First-principles data

compound & system & functional & remark & result \\
\hline
InGaZnO$_{4}$ in the amorphous state & Ga atom (bonded to 4 O; 3.70 Å from the defect) at an O vacancy (charge +2; the missing O was bonded to 3 In and 1 Ga; nearest metals In at 2.2 Å, Ga at 2.2 Å, In at 2.4 Å, In at 2.9 Å and Zn at 3.5 Å) & r2SCAN & such values missed their lab check; a learned potential made the glass & quadrupole coupling C_Q of ⁷¹Ga -13.7 MHz; field-gradient asymmetry η 0.65 \\
amorphous In-Ga-Zn-O (In:Ga:Zn = 2:3:1) & Ga atom (bonded to 5 O; 3.50 Å from the defect) at an O vacancy (charge +2; the missing O was bonded to 2 Ga and 1 Zn; nearest metals Zn at 1.6 Å, Ga at 2.4 Å, Ga at 2.7 Å, Zn at 3.5 Å and Ga at 3.5 Å) & LAK on r2SCAN geometries & such values missed their lab check; a learned potential made the glass & quadrupole coupling C_Q of ⁷¹Ga -20.9 MHz \\
Ga$_{2}$O$_{3}$ in the amorphous state & Ga atom (bonded to 4 O; 3.82 Å from the defect) at interstitial H (charge -1; as a hydroxyl; nearest metals Ga at 2.6 Å, Ga at 2.6 Å, Ga at 2.8 Å, Ga at 2.9 Å and Ga at 3.1 Å) & LAK on r2SCAN geometries & such values missed their lab check; a learned potential made the glass; metals trap two of the electrons, and in HSE06 such forms are almost never as stable as charge +1; includes a lasting rearrangement of the glass & quadrupole coupling C_Q of ⁷¹Ga -3.3 MHz \\
amorphous In-Ga-Zn-O (In:Ga:Zn = 5:1:3) & Ga atom (with a share of the trapped electrons; neighbours O at 1.86, 1.91 and 1.94 Å; nearest metal Zn at 2.38 Å; 1.71 Å from the defect) at an O vacancy (charge 0; the missing O was bonded to 2 In, 1 Ga and 1 Zn; nearest metals Ga at 1.7 Å, Zn at 1.7 Å, In at 2.5 Å, In at 3.0 Å and Ga at 3.5 Å) & HSE06 on r2SCAN geometries & such values missed their lab check; a learned potential made the glass & quadrupole coupling C_Q of ⁷¹Ga -28.0 MHz; field-gradient asymmetry η 0.41 \\
amorphous oxide of In and Ga in the atomic ratio 1:5 & Ga atom (bonded to 4 O; 3.48 Å from the defect) at an O vacancy holding one H (charge -1; as H on metal; the missing O was bonded to 1 In and 2 Ga; nearest metals Ga at 1.9 Å, In at 2.0 Å, Ga at 2.4 Å, Ga at 3.4 Å and Ga at 3.6 Å) & HSE06 on r2SCAN geometries & such values missed their lab check; a learned potential made the glass; metals trap two of the electrons, and in HSE06 such forms are almost never as stable as charge +1 & quadrupole coupling C_Q of ⁷¹Ga -22.8 MHz \\
amorphous In-Ga-Zn-O (In:Ga:Zn = 1:3:2) & Ga atom (bonded to 4 O; 2.91 Å from the defect) at an O vacancy holding one H (charge -1; as H on metal; the missing O was bonded to 1 In, 1 Ga and 2 Zn; nearest metals Ga at 1.5 Å, Zn at 1.9 Å, Zn at 2.6 Å, In at 2.7 Å and Ga at 3.6 Å) & r2SCAN & such values missed their lab check; a learned potential made the glass; it may ionize in a larger cell; metals trap two of the electrons, and in HSE06 such forms are almost never as stable as charge +1 & quadrupole coupling C_Q of ⁷¹Ga 15.2 MHz; field-gradient asymmetry η 0.45 \\